DFT results

1. BeCs₄Sn₂Te₈Zn in Cc, no. 9, temperature: 300: Boltzmann equation in r2SCAN+rVV10 directionally averaged lattice thermal conductivity κL at room temperature from the r2SCAN phonon BTE 0.31 W/m·K, lattice contribution to the thermal conductivity along the least conducting axis at room temperature, calculated by solving the BTE with the r²SCAN functional 0.19 W/m·K, ratio of κL in the most conductive direction to that in the least conductive at room temperature (Boltzmann transport, r²SCAN) 1.99, mean phonon Γ/ω (r2SCAN+vdW, 300 K) 4.7 %, wave-like tunneling fraction of the lattice thermal conductivity at room temperature from r2SCAN with van der Waals corrections 40 %
2. YTiO3 in Pnma: r2SCAN+U average volume per atom 14 Å3/atom